Al2Ga2NAs3 (Cm) by r²SCAN → volume 19 A^3/atom
PbTiF6 (Fm-3m), +1.5% uniaxial strain along [001] by MACE-MPA-0+D3(BJ) (machine-learned potential) → volume 21 A^3/atom
ordered Sn0.375Ge0.625 (P-4m2) by r²SCAN → volume 27 A^3/atom
LaPdAs (P63/mmc) by HSE06 → volume 22 A^3/atom